Simulation summary

Q: What does r²SCAN give for Ti diffusion along the Σ5 (210)[001] symmetric tilt grain boundary in fcc Al (remark: this method missed its lab check)?
A: The substitutional Ti energy relative to the most stable Ti site there is 0.00 eV, the energy of the Ti_Al–V_Al pair relative to the most stable Ti state there is 0.31 eV and the ΔE of the Ti interstitial or interstitialcy vs. the most stable Ti configuration there is 0.27 eV.

Task: estimate the RPBE result for volume diffusion of titanium in iridium (remark: the same calculation in r2SCAN missed its lab check).
Answer: substitutional Ti energy relative to the most stable Ti site there 0.00 eV and energy of the Ti_Ir–V_Ir pair relative to the most stable Ti state there 1.50 eV

Q: What does RPBE give for Ti diffusion along the coincidence interface of Cu(111) with β-Si3N4(0001) (matched at 9:1 surface cells, rotated by 0°, Si3N4 strained by -0.3% and -0.3%) (remark: the same calculation in r2SCAN missed its lab check; an idealized interface)?
A: The substitutional Ti energy relative to the most stable Ti site there is 0.00 eV, the energy of the Ti_Cu–V_Cu pair relative to the most stable Ti state there is 0.23 eV and the ΔE of the Ti interstitial or interstitialcy vs. the most stable Ti configuration there is 0.51 eV.